According to vdW-DF, Co6TiTa (space group #107) has a mean density of states in a window of roughly ±0.2 eV centred on E_F of 1.113 states/eV per atom, a spin polarization near E_F of -51.29 % and a maximum local spin moment of 1.237 μ_B.
According to PBEsol+D3(BJ), CsCuGeF6 (space group P312) has a calculated E_g of 0.66 eV.
At the GFN1-xTB (tight binding) level, ordered Si0.5Sn0.5 (space group #91) shows an atomic volume of 26.8 A^3/atom.
According to HSE06, Zr2ScAs (space group #63) has a ΔH_f of -0.83 eV/atom.
At the PBEsol level, Al3Cu4PtNi2 (space group #156) (P = 16 GPa) shows an atomic volume of 12.5 A^3/atom.
At the evGW0@r2SCAN level, Zn6STe5 (space group #156) ((10-10) plane strained biaxially by -3%) shows a calculated E_g of 1.66 eV.
At the r2SCAN level, Al5GaInN7 (space group #160) shows an electron effective mass m* of 0.37 mₑ.
According to r2SCAN+rVV10, PtHf3S2Se6 (space group #10) (remark: doubtful: it includes the strain energy of another functional's geometry) has a ΔH_f of -1.25 eV/atom.
At the PET-OMAD-S+D3(BJ) (machine-learned potential) level, InSb5Te9 (space group #156) (remark: without LO-TO splitting) shows a top zone-centre optical mode of 172 cm^-1.
When unstrained Mo2N (tetragonal, I41/amd) is measured, a = 4.21, c = 8.06 Å. When unstrained Mo2N (β, tetragonal, I41/amd) is measured, the density is 9.3 g/cm³. According to r2SCAN, Mo2N (space group #141) (+0.8% [110] uniaxial strain) has a length of lattice vector a of 4.274 angstrom, a lattice constant c of 7.911 angstrom, a theoretical density of 9.465 g/cc, an average nearest-neighbor distance ⟨d_NN⟩ of 2.089 angstrom, a min. N–1NN distance of 2.089 angstrom and a maximum first-shell bond length around nitrogen of 2.140 angstrom.
According to r2SCAN, InCuAgY (space group #216) (remark: without LO-TO splitting) has a top zone-centre optical mode of 173 cm^-1.
According to r2SCAN, Mn3Ga4 (space group Immm) has a net magnetic moment μ of 1.33 μB per atom.